Bi8Zr3Ti5O28 (space group P1); r2SCANh, of the electrons alone, at long wavelengths; optical refractive index 2.346; birefringence magnitude 0.048
Ti2CoCaO6 (space group No. 137); PBEsol+U, on the structure from r2SCAN+U, of the electrons alone, at long wavelengths; optical refractive index 2.653; birefringence magnitude 0.048
VFeO4 (space group No. 12); HSE06, on the structure from r2SCAN+U, of the electrons alone, at long wavelengths; optical refractive index 2.359; birefringence magnitude 0.286
Zr4Tm10O23 (space group No. 38); r2SCAN0, of the electrons alone, at long wavelengths; optical refractive index 1.812; birefringence magnitude 0.047
β-TiAl2O5; HSE06, of the electrons alone, at long wavelengths; optical refractive index 1.905; birefringence magnitude 0.090 [lab value: refractive index 1.98 (orthorhombic, at 589 nm, least principal value)]
Gd2O3 (space group C2/m); HSE06, on the structure from r2SCAN, of the electrons alone, at long wavelengths; optical refractive index 2.015; birefringence magnitude 0.045 [lab value: Gd2O3 (cubic, Ia-3): refractive index 1.96 (single crystal, at 589 nm, 298 K)]
RuTiYO6 (space group No. 14); HSE06, on the structure from r2SCAN, of the electrons alone, at long wavelengths; optical refractive index 2.553; birefringence magnitude 0.274
CoTa2O6 (space group P42/mnm); HSE06, on the structure from r2SCAN+U, of the electrons alone, at long wavelengths; optical refractive index 2.191; birefringence magnitude 0.082
Cr2Ti3GeO11 (space group P-1); HSE06, on the structure from r2SCAN+U, of the electrons alone, at long wavelengths; optical refractive index 2.279; birefringence magnitude 0.162
K2NiF4-type TiSr2O4; HSE06, of the electrons alone, at long wavelengths; optical refractive index 2.051; birefringence magnitude 0.030
Cd8ZrTi7O24 (space group R3); r2SCANh, of the electrons alone, at long wavelengths; optical refractive index 2.261; birefringence magnitude 0.141
Ti16La2Ba13O48 (space group No. 160); r2SCAN, of the electrons alone, at long wavelengths; optical refractive index 2.325; birefringence magnitude 0.083
Nb2TiZrO6N2 (space group No. 2); r2SCAN, of the electrons alone, at long wavelengths; optical refractive index 2.710; birefringence magnitude 0.179
HfRbF5 (space group No. 2); PBE0, of the electrons alone, at long wavelengths; optical refractive index 1.500; birefringence magnitude 0.009
Cs2Er2WO12As2 (space group No. 19); PBE0, of the electrons alone, at long wavelengths; optical refractive index 1.662; birefringence magnitude 0.004
Na6Cu3ZrTi2O12 (space group C2/m); HSE06, on the structure from r2SCAN, of the electrons alone, at long wavelengths; optical refractive index 1.979; birefringence magnitude 0.427
Mn2Sr3O7 (space group No. 139); PBEsol+U, on the structure from r2SCAN, of the electrons alone, at long wavelengths; optical refractive index 2.718; birefringence magnitude 0.289
rhombohedral ZrPbO3 (space group No. 161); r2SCAN, of the electrons alone, at long wavelengths; optical refractive index 2.346; birefringence magnitude 0.053 [lab value: ZrPbO3 (Pbam): refractive index 2.18 (at 589 nm, middle principal value)]
V2TiCrCa4O12 (space group No. 2); HSE06, on the structure from r2SCAN+U, of the electrons alone, at long wavelengths; optical refractive index 2.381; birefringence magnitude 0.036
Ta4BiKO4F16 (space group No. 34); r2SCANh, of the electrons alone, at long wavelengths; optical refractive index 1.584; birefringence magnitude 0.243
Li3Nb5O14 (space group R3); HSE06, of the electrons alone, at long wavelengths; optical refractive index 2.141; birefringence magnitude 0.078
Ta2MnO6 (space group No. 136); PBEsol+U, of the electrons alone, at long wavelengths; optical refractive index 2.389; birefringence magnitude 0.029 [lab value: Ta2MnO6 (manganotantalite, Pbcn): size of the birefringence 0.15 (single crystal, at 589 nm)]
VGaO4 (space group No. 12); r2SCANh, of the electrons alone, at long wavelengths; optical refractive index 2.170; birefringence magnitude 0.298
HfAl10Tl8Cs2Ge9O40 (space group No. 81); HSE06, of the electrons alone, at long wavelengths; optical refractive index 1.635; birefringence magnitude 0.035
Ti2Cu3Na6GeO12 (space group No. 12); HSE06, on the structure from r2SCAN, of the electrons alone, at long wavelengths; optical refractive index 1.965; birefringence magnitude 0.400
double perovskite TiNiLa2O6; HSE06, on the structure from r2SCAN+U, of the electrons alone, at long wavelengths; optical refractive index 2.242; birefringence magnitude 0.073
HfRb2O3 (space group No. 4); r2SCAN0, of the electrons alone, at long wavelengths; optical refractive index 1.607; birefringence magnitude 0.012
InPbCaNaSe4 (space group No. 15); r2SCAN, of the electrons alone, at long wavelengths; optical refractive index 3.154; birefringence magnitude 0.112
Na3CaFe2P3O12 (space group No. 167); HSE06, on the structure from r2SCAN+U, of the electrons alone, at long wavelengths; optical refractive index 1.646; birefringence magnitude 0.002
BSF (space group No. 186); HSE06+D3, of the electrons alone, at long wavelengths; optical refractive index 1.943; birefringence magnitude 0.533
V5MnO12 (space group No. 1); HSE06, on the structure from r2SCAN+U, of the electrons alone, at long wavelengths; optical refractive index 2.816; birefringence magnitude 0.120
orthorhombic W3Sc2O12; r2SCAN, of the electrons alone, at long wavelengths; optical refractive index 1.734; birefringence magnitude 0.027